[r2SCAN+rVV10] GaAlSeS (space group P3m1): effective mass of electrons = 0.56 m_0
[r2SCAN+rVV10] C16H17N (space group P21): C46 = 2.4 GPa
[r²SCAN] LaPdO3 (space group R-3c): average Bader charge of La = 2.16 e, average Bader charge of Pd = 1.21 e, average Bader charge of O = -1.12 e
[r2SCAN+rVV10] BaCaSnSb2 (space group Cmc21): effective mass of electrons = 0.42 m_0